DFT (r2SCAN) run on Bi4MgNb2O12 (Fmm2) finished: magnetic moment = 0.0 μB/atom
DFT (PBEsol) run on Zr2InC MAX phase finished: formation energy = -0.8 eV/atom
r2SCAN+rVV10 run on ReAlSi (I4mm, #107) finished: density = 9.97 g/cm³, cohesive energy = 6.03 eV/atom
r2SCAN+rVV10 run on SrPbS2 (I41/amd) finished: volume = 27 Å³/atom
HSE06 with spin-orbit coupling where it matters run on Ca2HfS4 (Pbam, #55), carriers: electrons finished: electron effective mass = 0.58 m_e
PBEsol, from the optical spectrum run on Li2CaMg2Cd5 (P4/mmm, #123), wavelength: 300, thickness: 10 finished: plasma energy of the free electrons = 6.45 eV
GW (G₀W₀@r2SCAN) run on NaTaO3 (R3c, #161) finished: computed band gap = 4.8 eV [lab value: NaTaO3 (perovskite): band gap = 4.0 eV (approximate value)]
phonons alone in PBEsol, at 300 K run on Ti7C (P3m1, #156) finished: mean free path of electrons at 300 K = 2.1 nm